According to HSE06 ΔSCF on r2SCAN+rVV10 geometries, a surface Si atom (bonded to 3 C, and to Cl of the adsorbate; 0.2 Å below the adsorbate-free surface's top heavy atom; one of 2 alike) beside reacted SiCl4 (split into Cl3Si (on C and Si) and Cl (on Si)) on non-passivated (11-20) surface of 4H-SiC (coverage 0.93 per nm²) (remark: its lab check passed, but had no case like this; other products may be lower) has a Si 2p3/2 core ionization energy (relative to the vacuum level of the surface with no adsorbate, calibrated using one experimental peak) of 105.93 eV and a Si 2p3/2 chemical shift referenced to the substrate's own Si 2p3/2 line of 0.37 eV. According to r2SCAN + T-matrix, Er at the Si position in zinc blende Ge0.5Si0.5 (ordered model, charge -1, Er relaxed off the site) (remark: not checked against measurements; the real, disordered material conducts heat much less well; rough, as an atom is too loosely held to be harmonic) has a ν_res, lowest resonant scattering frequency of phonons, sharp or broad, from phase shifts of 0.94 THz. At the HISS level, Tc at the Ti position in rutile TiO2 in P4_2/mnm, #136 (net spin 2 μB at charge +1 and 3 μB at charge 0) (remark: depends on the cell's size; the host also self-traps holes; such values missed their lab check) shows a classical (Franck-Condon) emission energy for radiative hole capture at charge 0 of 0.64 eV and an E_opt (vertical), hole photoionization to the valence band from charge +1 of 2.73 eV. According to RPBE//rev-vdW-DF2, HCOOH on Cp-precovered Ir(111) (1.9 Cp/nm²) (1.61 nm² cell) (remark: the same calculation in rev-vdW-DF2 missed its lab check on clean surfaces; the layer has a lower arrangement that the search missed) has a chemisorption or physisorption energy (negative if bound) of 0.29 eV. At the HSE06-D3//r2SCAN+rVV10 level, MoF6 adsorbed on bare hexagonal La2O3(0001) (coverage 0.83 per nm², intact) (remark: not checked against measurements; partly dissociated, with a bond stretched by over 18%; at best metastable, as a reacted form is lower in r2SCAN+rVV10; a bond of the surface opens) shows an E_slab+ads − E_slab − E_ads,free of -3.13 eV. According to HSE, Ge on Zr's site next to Nb on Zr's site in monoclinic ZrO2 in P21/c (in its lowest form at each charge) (remark: the supercell may bias an open shell's anisotropy; not checked against measurements) has a lowest of the three principal elastic dipole components, charge -2, Fermi level pinned to the VBM (positive = lattice dilation) of 3.5 eV, an elastic dipole P_mid (intermediate eigenvalue, positive for outward expansion of the crystal), charge -2, E_F = VBM of 4.9 eV and an elastic dipole tensor, max. principal value (q = -2, E_F at VBM, > 0 for expansion) of 14.7 eV. According to DD-PBE0 on HSE06 geometries, a defect pair of Ca at the Hf position and N at the O position in monoclinic HfO2 in P2_1/c, #14 (charge +2, spin 1/2, on the O site with 3 Hf at a mean 2.08 Å, about C1 symmetry, nucleus: Hf with 7 O at 2.05 to 2.22 Å and 1 N at 2.60 Å, 2.6 Å from the atom with the most spin) has a ∫(ρ↑ − ρ↓) dV over the atom's Voronoi cell of 0.012 electrons. According to harmonic transition-state theory on RPBE//rev-vdW-DF2, the reaction Cu(C2H4)* → Cu* + C2H4* on Al/Cu-terminated θ-CuAl2(101) has a 200 °C forward rate constant, log10(k/s⁻¹) of 6.0, a 300 °C forward rate constant, log10(k/s⁻¹) of 7.0, a 400 °C forward rate constant, log10(k/s⁻¹) of 7.7 and a log₁₀(k_−1/s⁻¹), reverse step, per site with θ = 1 for each reacting adsorbate, T = 300 °C of 9.0. At the HSE06 on r2SCAN geometries level, a Ga atom (bonded to 4 O; 3.41 Å from the defect) at interstitial H (charge -1; as a hydroxyl; nearest metals Zn at 2.5 Å, Zn at 2.6 Å, Zn at 3.0 Å, Ga at 3.0 Å and Zn at 3.2 Å) in amorphous gallium-zinc oxide (1:1 Ga:Zn) (remark: such values missed their lab check; a learned potential made the glass; metals trap two of the electrons; the sign means little, as η is near 1) shows a ⁷¹Ga NMR quadrupolar coupling parameter C_Q of -9.0 MHz. According to PW6B95-D3(BJ)//ωB97X-D3(BJ), the abstraction reaction CH3 + Cu(Me-amd) → CH4 + Cu(CH3NC(CH2)NCH3) (gas phase) (Me-amd: N,N'-dimethylacetamidinate) (remark: the same calculation in ωB97M-V missed its lab check on transition metals' reaction enthalpies) has a 298 K reaction enthalpy of -40.9 kJ mol⁻¹. At the r2SCAN+rVV10 level, the etch step (*O)3SiF + HF(g) + H2O(g) → (*O)2SiF2 + *OH + H2O(g) (HF breaking the Si-O back bond, with H2O as the proton's relay; biaxially strained by +2%) on hydroxylated α-cristobalite SiO2(101) (4.9 OH/nm², single silanols) (1.70 nm² cell) shows a ΔZPE‡ (relative to the adsorbed state) of 0.01 eV, a zero-point vibrational energy (ZPVE) contribution to the transition state energy relative to isolated reactants of 0.19 eV, a zero-point vibrational energy (ZPVE) correction to the coadsorption energy of the two unreacted molecules of 0.18 eV and a zero-point correction ΔE_ZPE to the energy of reaction from isolated reactants to isolated products of 0.10 eV. According to r²SCAN, an In atom (bonded to 5 O; 2.69 Å from the defect) at an O vacancy (charge +2; the missing O was bonded to 4 In; nearest metals In at 2.3 Å, In at 2.7 Å, In at 2.7 Å, In at 2.8 Å and In at 3.4 Å) in amorphous indium-zinc oxide (5:1 In:Zn) (remark: such values missed their lab check, which had only other elements; a learned potential made the glass) has a QCC C_Q for In-115 of 246 MHz and a quadrupolar asymmetry of 0.24.